Computed values

clean (100)-oriented TiN surface, iodoethane adsorbed, in-plane cell area 1.16 nm² by RPBE//r2SCAN+rVV10 (remark: not checked against measurements) => molecular adsorption energy (negative if bound) 0.19 eV
a-HfO₂ with a surface OH coverage of 6.7 per nm², reaction O-H* + HfCl4 → O-HfCl3* + HCl at a full inhibitor layer of butyl(dimethylamino)dimethylsilane (bound by SiMe2(nBu)(NMe2) + H* → SiC6H15* + C2H7N; 2.5 per nm²), A = 1.19 nm², P = 10 Pa by transition-state theory on optB88-vdW//r2SCAN+rVV10 (remark: not checked against measurements; from a constrained structure, not a true saddle; one patch of a glass that a learned potential made; other bonds change too; the separated products may be too high; the top may be a constrained point on the way into the layer; with estimated vibrations) => log10 of the net rate per site in s⁻¹, ignoring competing reactions (150 °C) -16.1, log10 of the net rate per site in s⁻¹, ignoring competing reactions (250 °C) -13.3, log10 of the net rate per site in s⁻¹, ignoring competing reactions (350 °C) -11.5
a-SiO₂ with a surface OH coverage of 4.1 per nm², reaction O-H* + Ru(tmm)(CO)3 → O-Ru(CO)3(tmm·H)* (Ru(tmm)(CO)3 = tricarbonyl(trimethylenemethane)ruthenium) at a full inhibitor layer of benzoic acid (bound by PhCOOH + OH* → C7H5O2* + H2O; 3.4 per nm²), less one molecule per cell,, A = 1.45 nm², P = 10 Pa by transition-state theory on optB88-vdW//r2SCAN+rVV10 (remark: not checked against measurements; one patch of a glass that a learned potential made; the product can fall back, so it assumes a further step that takes 1 s; the slab has a lower form; with estimated vibrations) => log10 of the net rate per site in s⁻¹, ignoring competing reactions (150 °C) -18.7, log10 of the net rate per site in s⁻¹, ignoring competing reactions (250 °C) -17.9, log10 of the net rate per site in s⁻¹, ignoring competing reactions (350 °C) -17.3
tungsten (110) surface with an ordered (2×1) oxygen adlayer in three-fold hollows at half-monolayer coverage, reaction MoO2Cl2 → MoO2Cl* + Cl* at a full inhibitor layer of (dimethylamino)trimethylsilane (bound by SiMe3(NMe2) → SiC3H9* + C2H6N*; 1.2 per nm²), A = 1.70 nm², P = 10 Pa by transition-state theory on rev-vdW-DF2//r2SCAN+rVV10 (remark: not checked against measurements; an unconfirmed saddle; the product can fall back, so it assumes a further step that takes 1 s; with estimated vibrations) => log10 of the net rate per site in s⁻¹, ignoring competing reactions (250 °C) 2.1, log10 of the net rate per site in s⁻¹, ignoring competing reactions (400 °C) -0.1, log10 of the net rate per site in s⁻¹, ignoring competing reactions (550 °C) -2.6
clean Ru(0001) surface, dimethylbis(methylcyclopentadienyl)hafnium adsorbed on a full inhibitor layer of (dimethylamino)trimethylsilane (bound by SiMe3(NMe2) → SiC5H14N* + ½ H2; 1.9 per nm²), in-plane cell area 1.57 nm² by transition-state theory on rev-vdW-DF2//r2SCAN+rVV10 (remark: not checked against measurements; with estimated vibrations) => log10 of the rate constant of molecular desorption in s⁻¹ (150 °C) 11.9